Computed values

Calculations on ZrSi2N4 in Pm (ε_[100] = +1%, uniaxial) with GFN1-xTB (tight binding) (remark: doubtful: it relaxed to a cell whose proportions differ from the given one's by over 8%) yield an energy relative to the unstrained structure of -10.65 meV per atom and a σ (uniaxial, tension positive) of 1.690 GPa. With DFT-PBE, we obtain for Ge5SiN8 in Pm (+2.25% uniaxial strain along [010]) (remark: doubtful) an energy relative to the unstrained structure of 6.837 meV per atom. Calculations on ZrGeO4 in I41/a ((110) in-plane biaxial strain of +2.4%) with rigid-ion Morse (force field) yield an energy relative to the unstrained structure of 14.68 meV per atom and a direction-averaged in-plane stress σip (positive for tension) of 9.022 GPa. Calculations on Bi3Sb in Pm (+2.25% strain along the [001] axis, no transverse cell relaxation) with MACE-MPA-0 (machine-learned potential) yield an energy relative to the unstrained structure of 3.288 meV per atom and a σ (uniaxial, tension positive) of 1.249 GPa. Calculations on Li2MnF6 in P-31c (ε_[0001] = +1.5%, uniaxial) with MACE-MPA-0 (machine-learned potential) yield an energy relative to the unstrained structure of 0.470 meV per atom and a σ (uniaxial, tension positive) of 0.899 GPa. Calculations on 14H-SiC in P3m1 (ε_[11-20] = +0.8%, uniaxial) with PET-MAD-S 1.6 (machine-learned potential) yield an energy relative to the unstrained structure of 0.842 meV per atom and a σ (uniaxial, tension positive) of 3.300 GPa. Calculations on Ti2VMoN4 in Cm ((010) in-plane biaxial strain of +1.2%) with GFN1-xTB (tight binding) yield an energy relative to the unstrained structure of 3.531 meV per atom and a direction-averaged in-plane stress σip (positive for tension) of 4.094 GPa. Calculations on AlBN2 in R3m ((0001) in-plane biaxial strain of -0.5%) with DFT-PBE yield an energy relative to the unstrained structure of 0.797 meV per atom and a direction-averaged in-plane stress σip (positive for tension) of -2.849 GPa.